Relaxed structures from a DFT study of randomly placed Ge atoms on Ir sites in Ir (Fm-3m); 5.8 per 100 lattice sites

They can include metastable forms, forms that only their symmetry keeps from distorting, and reference structures, such as a clean host or a free molecule. Many lattices were held, and may come from another functional. Learned potentials proposed many of the starting structures, and made any amorphous part.

A periodic cell (12 Ge and 196 Ir atoms), relaxed in PBEsol with the lattice free:
208
Lattice="3.8382 -9.5872 9.599 3.8286 -7.6675 -11.5125 13.4297 5.7568 0.0059" pbc="T T T"
Ir 5.732 -7.673 -9.603
Ir 7.654 -5.752 -9.599
Ir 11.499 -5.737 -9.592
Ir 13.419 -3.843 -9.579
Ir 17.248 -3.831 -9.585
Ir 15.347 -1.913 -9.578
Ir 9.409 -3.643 -9.422
Ir 5.755 -9.584 -7.669
Ir 9.574 -9.582 -7.693
Ir 3.823 -7.68 -7.658
Ir 11.505 -7.689 -7.679
Ir 7.664 -7.645 -7.668
Ir 5.746 -5.763 -7.682
Ir 13.419 -5.762 -7.665
Ir 17.254 -5.762 -7.669
Ir 9.605 -5.748 -7.682
Ir 11.508 -3.859 -7.68
Ir 15.339 -3.838 -7.688
Ir 13.41 -1.909 -7.67
Ir 15.344 0.007 -7.662
Ge 7.597 -3.939 -7.596
Ir 5.752 -11.525 -5.769
Ir 7.673 -9.597 -5.765
Ir 11.535 -9.623 -5.767
Ir 5.746 -7.688 -5.763
Ge 9.599 -7.684 -5.757
Ir 13.418 -7.673 -5.765
Ir 17.275 -7.647 -5.76
Ir 3.834 -5.756 -5.758
Ir 13.428 -3.835 -5.761
Ir 17.263 -3.837 -5.76
Ir 7.689 -1.929 -5.755
Ir 15.334 -1.935 -5.755
Ir 9.587 -11.5 -5.745
Ir 7.654 -5.779 -5.728
Ir 11.509 -5.75 -5.749
Ir 15.342 -5.74 -5.739
Ir 9.587 -3.854 -5.738
Ir 1.925 -3.826 -5.749
Ir 5.724 -3.833 -5.724
Ir 11.531 -1.925 -5.745
Ir 13.431 0.01 -5.749
Ir 9.577 -9.579 -3.85
Ir 11.491 -7.66 -3.859
Ir 9.597 -13.428 -3.839
Ir 7.654 -11.488 -3.846
Ir 11.508 -11.502 -3.818
Ir 15.359 -11.508 -3.83
Ge 5.727 -9.576 -3.836
Ir 13.432 -9.567 -3.818
Ir 17.27 -9.563 -3.844
Ir 3.82 -7.659 -3.83
Ir 7.652 -7.669 -3.812
Ir 15.337 -7.671 -3.829
Ir 19.186 -7.664 -3.829
Ir 5.744 -5.758 -3.837
Ir 13.432 -5.752 -3.833
Ir 9.59 -5.737 -3.82
Ir 17.261 -5.749 -3.831
Ir 3.818 -3.84 -3.831
Ir 7.664 -3.836 -3.843
Ir 11.506 -3.841 -3.827
Ir 15.353 -3.83 -3.837
Ir 5.749 -1.9 -3.822
Ir 9.594 -1.921 -3.846
Ir 13.439 -1.911 -3.822
Ir 7.662 -0.001 -3.834
Ir 11.51 0.008 -3.837
Ge 15.348 -0.004 -3.821
Ir 13.432 1.924 -3.826
Ir 9.57 -15.339 -1.913
Ir 7.657 -13.423 -1.926
Ir 11.498 -13.44 -1.917
Ir 15.327 -13.429 -1.896
Ir 5.76 -11.511 -1.917
Ir 9.563 -11.512 -1.924
Ir 13.446 -11.499 -1.921
Ge 17.265 -11.507 -1.896
Ir 7.677 -9.575 -1.91
Ir 11.504 -9.572 -1.936
Ir 15.355 -9.583 -1.934
Ir 19.175 -9.583 -1.908
Ir 5.739 -7.662 -1.901
Ir 9.589 -7.658 -1.926
Ir 17.262 -7.673 -1.911
Ir 13.425 -7.637 -1.923
Ir 3.835 -5.754 -1.906
Ir 11.522 -5.776 -1.922
Ir 7.659 -5.743 -1.911
Ir 15.353 -5.732 -1.922
Ir 1.926 -3.799 -1.922
Ir 5.742 -3.84 -1.912
Ir 9.589 -3.833 -1.911
Ir 13.409 -3.834 -1.91
Ir 17.261 -3.832 -1.903
Ir 3.849 -1.909 -1.914
Ge 7.682 -1.912 -1.908
Ir 11.509 -1.909 -1.922
Ir 15.338 -1.934 -1.907
Ir 5.736 0.033 -1.907
Ir 9.605 0.012 -1.915
Ir 13.403 0.005 -1.909
Ir 11.525 1.935 -1.907
Ir 13.417 3.833 -1.915
Ge 11.447 -11.418 -0.105
Ir 7.652 -15.352 0.007
Ir 9.546 -13.434 -0.01
Ir 7.683 -11.497 -0.002
Ir 15.351 -11.477 -0.012
Ir 5.761 -9.599 0.004
Ir 9.577 -9.557 0.009
Ir 17.27 -9.575 0.024
Ir 13.474 -9.516 -0.016
Ir 3.841 -7.684 -0.002
Ir 7.658 -7.67 -0.008
Ir 11.518 -7.679 0.01
Ge 15.355 -7.66 -0.008
Ir 19.177 -7.667 0.017
Ir 13.427 -5.754 0.008
Ir 5.753 -5.747 0.022
Ir 9.603 -5.746 0.002
Ir 17.273 -5.74 0.009
Ir 3.818 -3.84 -0.005
Ir 7.675 -3.836 0.017
Ir 11.505 -3.834 0.003
Ir 15.333 -3.837 0.029
Ir 1.914 -1.917 0.006
Ir 5.755 -1.914 -0.004
Ir 9.611 -1.926 0.002
Ir 13.42 -1.922 0.003
Ir 0 -0.003 -0.004
Ir 3.837 0.008 -0.004
Ir 7.669 0.007 -0.003
Ir 11.511 0.005 0.021
Ge 15.329 0.007 0.001
Ir 5.75 1.932 0.034
Ir 9.595 1.925 0.007
Ir 13.445 1.912 0.006
Ir 11.503 3.85 0
Ir 7.675 -13.427 1.924
Ir 5.77 -11.497 1.925
Ir 9.622 -11.54 1.911
Ir 7.681 -9.582 1.928
Ir 11.55 -9.646 1.884
Ir 15.366 -9.565 1.939
Ir 5.759 -7.682 1.928
Ir 9.6 -7.67 1.924
Ir 13.421 -7.669 1.934
Ir 17.289 -7.648 1.949
Ir 3.837 -5.76 1.919
Ir 7.673 -5.779 1.914
Ir 11.506 -5.758 1.94
Ir 15.348 -5.741 1.929
Ir 1.921 -3.822 1.933
Ir 5.742 -3.849 1.897
Ir 9.594 -3.836 1.928
Ir 13.428 -3.837 1.925
Ir 17.272 -3.832 1.926
Ir 3.829 -1.908 1.929
Ir 7.671 -1.902 1.9
Ir 11.509 -1.913 1.939
Ir 15.345 -1.917 1.935
Ir 5.754 0.013 1.915
Ir 9.602 0.01 1.903
Ir 13.428 -0.001 1.927
Ir 11.515 1.93 1.922
Ge 13.54 -11.42 1.992
Ir 7.685 -11.5 3.835
Ir 9.608 -9.594 3.83
Ir 3.833 -7.677 3.829
Ir 7.681 -7.659 3.839
Ir 11.506 -7.666 3.843
Ir 15.354 -7.656 3.84
Ir 5.745 -5.763 3.844
Ir 17.263 -5.752 3.843
Ir 13.43 -5.75 3.848
Ir 3.85 -3.839 3.835
Ge 7.61 -3.828 3.771
Ir 11.506 -3.83 3.838
Ir 9.587 -1.911 3.836
Ir 13.413 -1.91 3.841
Ir 11.501 0.013 3.849
Ir 15.356 -0.005 3.82
Ir 5.751 -9.591 3.85
Ir 13.432 -9.544 3.884
Ir 9.578 -5.74 3.853
Ir 15.35 -3.827 3.859
Ir 5.767 -11.5 5.746
Ir 7.675 -5.742 5.749
Ir 15.345 -1.917 5.748
Ir 7.675 -9.57 5.763
Ir 5.749 -7.672 5.755
Ir 9.599 -7.661 5.755
Ir 13.442 -7.673 5.77
Ir 3.835 -5.761 5.759
Ir 11.52 -5.766 5.765
Ir 15.343 -5.73 5.768
Ge 9.669 -3.836 5.845
Ir 13.42 -3.833 5.772
Ir 17.279 -3.828 5.762
Ir 11.525 -1.901 5.763
Ir 5.748 -9.598 7.674
Ir 3.838 -7.669 7.675
Ir 7.653 -7.66 7.676
Ir 11.518 -7.686 7.687
Ir 9.596 -5.779 7.703
Ir 13.424 -5.765 7.678
Ir 15.349 -3.821 7.681

A periodic cell (12 Ge and 196 Ir atoms), relaxed in PBEsol with the lattice free:
208
Lattice="3.839 -7.6714 -11.5067 -11.5205 3.8327 -7.6704 7.68 11.5028 -3.8321" pbc="T T T"
Ir -0.005 7.656 -22.988
Ir -1.911 3.832 -21.095
Ir -0.009 5.731 -21.083
Ir -5.791 -1.888 -19.226
Ir -3.81 0.006 -19.171
Ir -1.926 1.925 -19.174
Ge -3.925 3.826 -19.239
Ir 0.007 3.839 -19.179
Ir -1.929 5.728 -19.164
Ir 1.914 5.765 -19.199
Ir 0 7.668 -19.169
Ir -5.754 -3.833 -17.269
Ir -7.67 -1.918 -17.255
Ir -3.836 -1.906 -17.266
Ir -5.776 -0.001 -17.27
Ir -3.829 1.924 -17.271
Ir 0.014 1.904 -17.256
Ir 3.817 1.93 -17.272
Ir 1.917 3.837 -17.26
Ir 5.743 3.85 -17.258
Ir -3.832 5.75 -17.26
Ir 3.838 5.739 -17.259
Ir 0.007 5.769 -17.26
Ir -1.922 7.653 -17.257
Ir 1.946 7.654 -17.255
Ge -0.004 9.608 -17.252
Ir -1.903 0.011 -17.25
Ge -1.843 3.823 -17.191
Ir -5.756 -1.935 -15.352
Ir -3.852 -0.002 -15.352
Ir 7.66 3.802 -15.376
Ir -3.831 -3.84 -15.346
Ge 0.001 -3.819 -15.332
Ir -1.935 -1.913 -15.346
Ir 1.913 -1.93 -15.334
Ir -7.679 -0.005 -15.339
Ir -0.01 -0.008 -15.345
Ir 3.822 -0.008 -15.335
Ir -5.749 1.907 -15.343
Ir -1.919 1.898 -15.313
Ir 1.916 1.916 -15.336
Ge 5.673 1.895 -15.261
Ir -3.835 3.831 -15.336
Ir 0.018 3.836 -15.323
Ir 3.824 3.85 -15.339
Ir 5.769 5.748 -15.331
Ir -1.909 5.759 -15.325
Ir 1.907 5.759 -15.333
Ir -3.838 7.656 -15.339
Ir 0.009 7.665 -15.332
Ir 3.836 7.665 -15.33
Ir -1.927 9.579 -15.336
Ir 1.926 9.582 -15.339
Ir 0.002 -5.771 -13.415
Ir -1.932 -3.844 -13.421
Ir 1.926 -3.846 -13.406
Ir -3.859 -1.914 -13.431
Ir -0.01 -1.92 -13.411
Ir 3.826 -1.928 -13.42
Ir -5.745 0 -13.419
Ir -1.914 -0.021 -13.41
Ir 1.901 -0.004 -13.424
Ir 5.737 -0.044 -13.412
Ir -7.678 1.894 -13.416
Ir -3.832 1.911 -13.424
Ir 0.012 1.91 -13.418
Ir 3.815 1.919 -13.403
Ir 7.679 1.939 -13.449
Ir -5.766 3.833 -13.421
Ir -1.939 3.831 -13.436
Ir 1.926 3.832 -13.411
Ir 5.751 3.836 -13.413
Ir 9.6 3.833 -13.424
Ir -3.832 5.747 -13.419
Ir -0.001 5.749 -13.412
Ir 3.834 5.748 -13.416
Ir 7.657 5.747 -13.423
Ir -5.724 7.668 -13.428
Ir -1.923 7.677 -13.415
Ir 1.928 7.67 -13.423
Ir 5.74 7.669 -13.418
Ir -3.849 9.56 -13.422
Ir 0.007 9.588 -13.429
Ir 3.846 9.583 -13.405
Ir -1.942 11.486 -13.413
Ir 1.911 -5.752 -11.476
Ir -0.012 -3.84 -11.51
Ir 3.814 -3.828 -11.472
Ir 5.751 -1.963 -11.486
Ir -1.926 -1.92 -11.51
Ir 1.912 -1.918 -11.505
Ir -7.682 0.005 -11.498
Ir -3.832 -0.007 -11.498
Ir -0.008 0.007 -11.49
Ge 3.838 0.003 -11.479
Ir -9.619 1.91 -11.52
Ir -5.748 1.91 -11.506
Ir -1.925 1.921 -11.506
Ir 1.897 1.93 -11.487
Ir 5.759 1.936 -11.523
Ir -7.658 3.839 -11.525
Ir -3.839 3.835 -11.507
Ir -0.014 3.844 -11.514
Ir 3.821 3.836 -11.497
Ir 7.69 3.815 -11.513
Ir -5.75 5.749 -11.498
Ir -1.905 5.746 -11.5
Ir 1.923 5.737 -11.494
Ir 5.764 5.742 -11.503
Ir 9.572 5.735 -11.513
Ir -3.836 7.665 -11.497
Ir 0.006 7.667 -11.51
Ir 3.836 7.662 -11.494
Ir 7.683 7.665 -11.519
Ir -5.736 9.585 -11.502
Ir -1.906 9.581 -11.511
Ir 1.918 9.581 -11.502
Ir -3.833 11.507 -11.494
Ir -0.001 11.499 -11.502
Ir -1.921 13.421 -11.495
Ir 1.908 -3.837 -9.581
Ir -0.001 -1.924 -9.59
Ir 3.838 -1.898 -9.585
Ir -5.757 -0.005 -9.589
Ir -1.925 -0.001 -9.59
Ir 1.9 0.001 -9.561
Ir 5.8 0.011 -9.56
Ge -7.701 1.913 -9.608
Ir -3.851 1.92 -9.586
Ir -0.002 1.916 -9.596
Ir 3.844 1.904 -9.595
Ir -9.592 3.819 -9.602
Ir -5.737 3.833 -9.574
Ir -1.925 3.833 -9.58
Ir 1.909 3.844 -9.565
Ir 5.76 3.826 -9.586
Ir -7.668 5.726 -9.589
Ir 3.854 5.741 -9.58
Ir 7.693 5.746 -9.588
Ir -3.834 5.752 -9.583
Ir -0.01 5.756 -9.596
Ir 5.756 7.647 -9.594
Ir -5.753 7.66 -9.596
Ir -1.926 7.659 -9.59
Ir 1.918 7.661 -9.584
Ir -3.829 9.578 -9.567
Ir -0.001 9.569 -9.585
Ir 3.837 9.594 -9.584
Ir -1.912 11.494 -9.598
Ir 1.912 11.501 -9.59
Ir 0.002 13.42 -9.598
Ir -1.927 -1.926 -7.675
Ir 1.906 -1.922 -7.664
Ir -3.843 -0.015 -7.671
Ir -0.018 0.002 -7.667
Ir 3.84 -0.007 -7.682
Ir -5.752 1.915 -7.666
Ir -1.924 1.915 -7.678
Ir 1.913 1.919 -7.665
Ir 5.755 1.915 -7.676
Ir -7.686 3.844 -7.683
Ir -3.838 3.832 -7.659
Ir 0 3.833 -7.678
Ir 3.841 3.834 -7.66
Ir -5.771 5.758 -7.656
Ir -1.923 5.76 -7.671
Ir 1.907 5.757 -7.667
Ir 5.769 5.755 -7.674
Ir -3.834 7.674 -7.672
Ir 0.005 7.667 -7.666
Ir 3.839 7.654 -7.69
Ir 7.676 7.672 -7.671
Ir -1.925 9.591 -7.682
Ir 1.914 9.584 -7.663
Ir 5.77 9.578 -7.683
Ir -0.007 11.497 -7.675
Ir 3.841 11.516 -7.684
Ir 1.916 -3.832 -5.759
Ir -0.022 -1.939 -5.78
Ir -1.9 -0.004 -5.769
Ir -3.845 1.919 -5.775
Ir 3.861 1.95 -5.753
Ir -5.763 3.836 -5.75
Ir -1.908 3.843 -5.766
Ge 3.831 5.749 -5.768
Ir -3.835 5.75 -5.764
Ge 3.914 9.581 -5.824
Ir 7.691 9.599 -5.759
Ir 5.77 11.517 -5.753
Ge 1.952 0.012 -5.746
Ir -0.013 1.922 -5.733
Ir 1.903 3.822 -5.741
Ir -0.006 5.755 -5.748
Ir -1.907 7.659 -5.742
Ir 1.923 7.728 -5.732
Ir 5.789 7.664 -5.744
Ir 0.002 -0.012 -3.864
Ir -1.96 1.915 -3.871
Ir 1.926 5.787 -3.86
Ir -5.761 1.912 -3.848
Ir 1.923 1.941 -3.829
Ir -0.01 3.815 -3.804
Ir 3.871 3.832 -3.845
Ir 3.847 7.661 -3.806
Ir 5.767 9.584 -3.826
Ge -0.06 1.835 -1.925
Ge 1.992 3.892 -1.936
Ir 3.851 5.746 -1.938

A periodic cell (12 Ge and 196 Ir atoms), relaxed in PBEsol with the lattice free:
208
Lattice="-0.0077 11.5053 -7.677 0.0003 -7.6695 -11.5143 -15.3494 0.0072 -0.0045" pbc="T T T"
Ir -7.667 3.83 -19.183
Ir -3.883 3.803 -19.15
Ir -11.516 1.922 -17.299
Ir -7.69 1.916 -17.283
Ir -3.836 1.913 -17.267
Ir -0.014 1.929 -17.296
Ir -9.607 3.833 -17.275
Ir -5.771 3.82 -17.253
Ir -1.934 3.833 -17.264
Ir -13.444 3.853 -17.277
Ir -13.434 -1.901 -15.359
Ir -15.339 0.026 -15.359
Ir -11.518 0.02 -15.364
Ir -7.705 0.001 -15.354
Ir -3.841 -0.007 -15.351
Ge -13.446 1.916 -15.364
Ir -5.759 1.909 -15.351
Ir -1.905 1.9 -15.352
Ir -11.541 3.82 -15.367
Ir -7.673 3.833 -15.359
Ir -0.028 3.834 -15.351
Ir -13.442 5.761 -15.351
Ir -9.598 5.762 -15.361
Ge -5.764 5.756 -15.358
Ir -1.94 5.764 -15.352
Ir -9.607 1.9 -15.348
Ir -3.842 3.814 -15.347
Ir -9.576 -3.787 -13.476
Ir -9.614 3.837 -13.472
Ir -11.522 5.764 -13.451
Ir -7.684 5.779 -13.46
Ir -5.732 -3.859 -13.422
Ir -13.433 -3.825 -13.44
Ir -1.911 -3.826 -13.442
Ir -15.348 -1.908 -13.441
Ir -11.529 -1.919 -13.432
Ge -7.6 -1.945 -13.374
Ir -3.846 -1.921 -13.441
Ir -13.434 0.007 -13.431
Ir -9.591 -0.015 -13.446
Ir -5.752 0.001 -13.436
Ir -1.919 0.001 -13.44
Ir -15.35 1.931 -13.426
Ir -11.515 1.917 -13.432
Ir -7.691 1.904 -13.443
Ir -3.829 1.917 -13.425
Ir -5.759 3.811 -13.411
Ir -1.931 3.835 -13.435
Ir -13.431 3.853 -13.426
Ir -3.849 5.741 -13.43
Ir -15.349 5.76 -13.449
Ir -5.756 7.676 -13.419
Ir -1.931 7.663 -13.443
Ge -7.756 3.843 -11.591
Ir -11.526 -7.658 -11.52
Ir -5.752 -5.761 -11.506
Ir -13.435 -5.74 -11.529
Ge -9.596 -5.733 -11.526
Ir -15.339 -3.811 -11.515
Ir -11.51 -3.83 -11.525
Ir -7.672 -3.849 -11.499
Ir -3.842 -3.821 -11.519
Ir -13.422 -1.893 -11.496
Ir -9.597 -1.912 -11.515
Ir -5.75 -1.901 -11.503
Ir -1.928 -1.909 -11.514
Ir -15.349 -0.005 -11.525
Ir -11.526 -0.004 -11.528
Ir -7.664 0.005 -11.498
Ir -3.833 -0.012 -11.51
Ir -13.435 1.93 -11.523
Ir -9.608 1.896 -11.524
Ir -5.741 1.891 -11.521
Ir -1.921 1.914 -11.506
Ir -15.351 3.845 -11.52
Ge -11.517 3.843 -11.513
Ir -3.847 3.836 -11.511
Ir -5.788 5.729 -11.505
Ir -13.449 5.766 -11.515
Ir -9.614 5.773 -11.528
Ir -1.918 5.753 -11.508
Ir -11.527 7.684 -11.521
Ir -7.681 7.663 -11.523
Ir -3.845 7.66 -11.519
Ir -0.014 7.678 -11.521
Ge -1.922 -5.689 -11.428
Ir -7.641 1.99 -9.653
Ir -7.669 -5.759 -9.588
Ir -15.345 -5.74 -9.588
Ir -11.519 -5.746 -9.588
Ir -3.859 -5.75 -9.583
Ir -13.438 -3.822 -9.612
Ir -9.596 -3.827 -9.611
Ir -5.756 -3.817 -9.593
Ir -1.916 -3.817 -9.582
Ir -11.515 -1.909 -9.599
Ir -7.684 -1.915 -9.586
Ir -3.821 -1.912 -9.578
Ir -0.001 -1.911 -9.593
Ir -13.438 0.02 -9.592
Ir -9.596 0.022 -9.588
Ir -5.761 0.017 -9.591
Ir -1.901 -0.004 -9.588
Ir -15.351 1.922 -9.602
Ir -11.514 1.916 -9.593
Ir -3.816 1.891 -9.599
Ir -13.45 3.842 -9.585
Ir -9.588 3.841 -9.565
Ir -1.925 3.834 -9.594
Ir -11.514 5.766 -9.608
Ir -7.681 5.77 -9.593
Ir -3.837 5.772 -9.585
Ir -0.016 5.761 -9.597
Ir -13.439 7.665 -9.608
Ir -9.611 7.683 -9.6
Ir -5.773 7.661 -9.602
Ir -1.917 7.68 -9.59
Ir -15.354 9.581 -9.606
Ir -11.525 9.591 -9.598
Ir -7.688 9.591 -9.601
Ir -3.835 9.574 -9.588
Ge -5.678 3.837 -9.533
Ir -11.508 -3.83 -7.691
Ir -7.697 -3.823 -7.69
Ir -3.831 -3.835 -7.671
Ir 0.001 -3.833 -7.673
Ir -13.424 -1.918 -7.69
Ir -9.611 -1.903 -7.689
Ir -5.75 -1.935 -7.682
Ir -1.917 -1.903 -7.666
Ir -11.515 0.002 -7.668
Ir -7.671 0.02 -7.671
Ir -3.841 0.001 -7.671
Ir -0.001 -0.001 -7.669
Ir -13.434 1.921 -7.685
Ir -9.594 1.915 -7.685
Ir -5.756 1.908 -7.669
Ir -1.921 1.913 -7.669
Ir -11.519 3.846 -7.683
Ir -7.689 3.839 -7.685
Ir -3.826 3.833 -7.664
Ir -0.007 3.834 -7.68
Ir -13.448 5.756 -7.705
Ir -9.604 5.766 -7.68
Ir -5.761 5.759 -7.664
Ir -1.93 5.757 -7.667
Ir -15.349 7.685 -7.679
Ir -11.528 7.691 -7.68
Ir -7.677 7.682 -7.68
Ir -3.849 7.681 -7.681
Ir -13.445 9.594 -7.686
Ir -9.599 9.618 -7.698
Ir -5.763 9.565 -7.68
Ir -1.937 9.603 -7.686
Ir -13.43 -3.824 -5.759
Ir -9.594 -3.816 -5.757
Ir -15.348 -1.91 -5.762
Ir -11.51 -1.908 -5.767
Ge -7.678 -1.896 -5.779
Ir -3.843 -1.916 -5.751
Ir -13.423 -0.002 -5.774
Ir -9.605 0.006 -5.76
Ir -5.756 -0.013 -5.752
Ir -1.919 0.005 -5.752
Ir -15.342 1.922 -5.76
Ir -11.528 1.932 -5.755
Ir -13.425 3.844 -5.78
Ir -9.594 3.831 -5.778
Ir -5.782 3.835 -5.787
Ir -1.898 3.837 -5.777
Ir -15.346 5.764 -5.765
Ir -11.532 5.771 -5.774
Ir -7.68 5.767 -5.751
Ir -3.844 5.751 -5.762
Ir -13.438 7.674 -5.777
Ir -9.607 7.687 -5.792
Ir -1.92 7.661 -5.754
Ir -7.67 1.908 -5.749
Ir -3.838 1.93 -5.749
Ir -5.761 7.677 -5.749
Ir -1.924 -1.94 -3.858
Ir -15.332 0.005 -3.856
Ir -13.446 1.923 -3.857
Ir -11.516 3.841 -3.86
Ge -9.678 5.76 -3.908
Ir -1.92 5.765 -3.853
Ir -13.425 -1.912 -3.844
Ir -9.588 -1.907 -3.846
Ir -5.756 -1.915 -3.827
Ir -11.516 0.011 -3.838
Ir -7.677 0.008 -3.829
Ir -3.847 0.011 -3.841
Ir -9.593 1.93 -3.833
Ir -5.74 1.925 -3.836
Ir -1.913 1.942 -3.842
Ir -7.662 3.836 -3.844
Ge -3.834 3.837 -3.815
Ir -0.014 3.84 -3.846
Ir -5.773 5.762 -3.85
Ge -1.911 -0.053 -2
Ir -13.435 0.01 -1.926
Ir -9.597 0.012 -1.92
Ir -5.744 -0.004 -1.917
Ir -11.526 1.933 -1.936
Ir -7.668 1.937 -1.908
Ir -0.004 1.924 -1.917
Ir -3.773 1.839 -1.834
Ir -0.019 0.018 -0.019
